DFT results

Q: What does r²SCAN with HSE06's shift give for indium gallium tin oxide glass (Ga/(In+Ga+Sn) = 0.23, Sn/(In+Ga+Sn) = 0.06) (remark: a learned potential made the glass)?
A: The real part of the refractive index at 633 nm is 2.091.

Q: What does r²SCAN with HSE06's shift give for Zn₀.₆₈In₀.₁₄Ga₀.₀₉Sn₀.₀₉Ox glass (remark: a learned potential made the glass)?
A: The real part of the refractive index at 633 nm is 2.082.

Q: What does r²SCAN with HSE06's shift give for silicon-boron-carbon glass (28 at.% Si, 34 at.% B and 38 at.% C, 2.035 g/cm3) (remark: a learned potential made the glass; this method failed a lab check: refractive index)?
A: The real part of the refractive index at 633 nm is 2.865.

Q: What does r²SCAN with HSE06's shift give for tin zinc oxide glass (Zn/(Sn+Zn) = 0.5) (remark: a learned potential made the glass)?
A: The real part of the refractive index at 633 nm is 2.072.